Computed values

SrCdAsH in P3m1, No. 156
functional: hybrid DFT (HSE06)
total magnetic moment per atom: 0.0 μ_B/atom

BaAl2TeI6 in P1, No. 1
functional: DFT (r2SCAN)
total magnetic moment per atom: 0.0 μ_B/atom

NaSnTe in P-3m1, No. 164
functional: vdW-DF3-opt2
total magnetic moment per atom: 0.0 μ_B/atom

Ca3Ga4As in R-3m
functional: DFT (r2SCAN)
total magnetic moment per atom: 0.0 μ_B/atom

PaSe in P-6m2, No. 187
functional: DFT (r2SCAN)
total magnetic moment per atom: 0.0 μ_B/atom

RbNaNb2O6 in R3m
functional: DFT (r2SCAN)
total magnetic moment per atom: 0.0 μ_B/atom

BaTaS3 in P63/mmc, No. 194
functional: vdW-DF3-opt2
total magnetic moment per atom: 0.0 μ_B/atom

BiScMoO6 in Pca21, No. 29
functional: DFT (r2SCAN)
total magnetic moment per atom: 0.0 μ_B/atom

Li5GaSn2 in I-42d, No. 122
functional: DFT (r2SCAN)
total magnetic moment per atom: 0.0 μ_B/atom

BaCaBi2 in P21/m, No. 11
functional: r2SCAN+rVV10
total magnetic moment per atom: 0.0 μ_B/atom

ScSeBr in Pmmn, No. 59
functional: r2SCAN+D4
total magnetic moment per atom: 0.0 μ_B/atom

RbCuMgSe2 in I-4m2
functional: hybrid DFT (HSE06)
total magnetic moment per atom: 0.0 μ_B/atom